DFT results

| compound | symmetry | case | functional | remark | result |
|---|---|---|---|---|---|
| CdZnO2(100) | Pmn21, orthorhombic | 5.1 Å slab | PBEsol+D3(BJ) | - | surface energy γ 1.44 J/m2 |
| TiPdPt2Si3Ge | Pm, monoclinic | - | LDA | doubtful: it includes the strain energy of another functional's geometry | formation energy referenced to the Pm phases of TiPt3Si3Ge and TiPd3Si3Ge -6.731 meV atom⁻¹ |
| NaLi2Sc3N3Cl3(010) | Cm, monoclinic | 15.0 Å slab | PBE | doubtful: it includes the strain energy of another functional's geometry | surface energy γ 1.02 J/m2 |
| FeB-type titanium monosilicide(010) | Pnma, orthorhombic | 7.3 Å slab | PBEsol | - | E_vac − E_F 4.01 eV |